Calculated properties

[scalar-relativistic r2SCAN] isolated neutral Nb–Pd diatomic system, different orbitals for different spins, lowest state found (remark: spin-contaminated, so the true ground state's may differ): N↑ − N↓ at 0.45 Å separation = 1
[scalar-relativistic PBE0] an isolated pair of neutral Ru and Bi atoms, lowest electronic state found, spin-unrestricted (remark: unlike r2SCAN's): N↑ − N↓ at 0.9 Å separation = 1